{"compound": "F–H bond cleavage on electron attachment to gas-phase HF giving H⁻ and neutral F", "method": "ωB97M-V//ωB97X-D3(BJ)", "remark": "not checked against measurements", "thermodynamic threshold (T = 0 K) [eV]": 4.98}
{"compound": "silyl-transfer reaction SiCl(CH3)3 + SiH4 → CH3SiCl(CH3)SiH3 + CH4 in the gas phase", "method": "r2SCAN-D4//ωB97X-D3(BJ)", "remark": "not checked against measurements", "activation enthalpy at 298 K relative to the separated reactants on the singlet surface [kJ mol⁻¹]": 286.7}
{"compound": "Ta substitution at Mo paired with a neighbouring H adatom, free-standing 2D 2H-MoSe2", "method": "r2SCAN+rVV10", "stable charge state at midgap Fermi level [e]": 0.00}
{"compound": "gas-phase reaction Co(C5Me5)2 → Co(C5Me5) + C5Me5", "method": "PBE0-D3(BJ)", "r_min(Co–C), leaving ligand, reactant [Å]": 2.060, "max. Co-C bond length, leaving ligand in reactant [Å]": 2.127, "cumulative Wiberg-Mayer bond order of the leaving ligand to the remaining fragment": 1.17, "net charge on the dissociating ligand in the undissociated reactant from Bader analysis [e]": -0.36, "unrelaxed electronic dissociation energy [kJ mol⁻¹]": 407}
{"compound": "bare Mo(110)", "system": "surface Mo atom (bonded to 10 Mo, and to C of the adsorbate; level with the adsorbate-free surface's top heavy atom) beside the adsorbed product of the step C5H5* → C5H4* + H* (earlier: Cp is adsorbed alone), coverage 0.89 per nm²", "method": "r2SCAN on r2SCAN+rVV10 geometries", "remark": "the product may have lower forms", "Mo Bader charge (ground state) [e]": 0.10, "final-state partial charge on Mo from Bader analysis, including the charge of the core hole [e]": -0.33}
{"compound": "gaseous AlCl2(OH2)", "system": "name: aquadichloroaluminium", "method": "binary-encounter-Bethe (BEB) theory on Hartree-Fock orbitals with an ωB97M-V threshold", "remark": "not checked against measurements", "total electron-impact ionization cross section Q_ion(50 eV) [Å²]": 11.1, "total electron-impact ionization cross section Q_ion(70 eV) [Å²]": 11.5, "total electron-impact ionization cross section Q_ion(100 eV) [Å²]": 11.0, "total electron-impact ionization cross section Q_ion(200 eV) [Å²]": 8.46, "total electron-impact ionization cross section Q_ion(500 eV) [Å²]": 4.86, "total electron-impact ionization cross section Q_ion(1000 eV) [Å²]": 2.92}
{"compound": "aluminum arsenide", "system": "substitutional Zn on the Al site, q = -1", "method": "HSE06 (partly with r2SCAN force constants) + T-matrix", "remark": "not checked against measurements; the defect's scattering is probably a little low; a weak resonance can come from the cell's size", "ν_res for phonon scattering [THz]": 2.3}
{"compound": "cleavage of the Si–O bond in the Hf silicate model cluster Si(OH)3-OHf(OH)3 by aqueous H3PO4", "system": "plus 3 explicit H2O, etchant conc. 1 M, proceeding associatively", "method": "B3LYP-D4/C-PCM", "remark": "this method missed its lab check; the metal has fewer neighbors than in many solids, so may react far more easily than its film; the metal may hold too few waters; forms with a further bridge, which can be much lower, were left out", "Gibbs free energy at 25 °C of the upper point relative to the lower point (points taken from the ωB97M-V barrier) [kJ mol⁻¹]": 71.8}